DFT results

transition-state theory on rev-vdW-DF2//r2SCAN+rVV10 run on α-cristobalite SiO2(101) surface with 4.9 single silanols/nm², etch step (*CH2)SiF3 + HCl(g) → *CH3 + SiClF3(g) (HCl breaking the last Si-C back bond), lateral cell size: 1.63 nm² (remark: r2SCAN+rVV10 missed its lab check on barriers) finished: log₁₀ of the barrier-crossing rate (s⁻¹ per free site) from the gas phase at 25 °C and 1 Torr = -25.4, log₁₀ of the barrier-crossing rate (s⁻¹ per free site) from the gas phase at 250 °C and 1 Torr = -13.6, log₁₀ of the barrier-crossing rate (s⁻¹ per free site) from the gas phase at 600 °C and 1 Torr = -7.3, log10 of the rate constant in s⁻¹ for passage from the adsorbed state through the TS at 25 °C = -22.4, log10 of the rate constant in s⁻¹ for passage from the adsorbed state through the TS at 250 °C = -7.8, log10 of the rate constant in s⁻¹ for passage from the adsorbed state through the TS at 600 °C = -0.1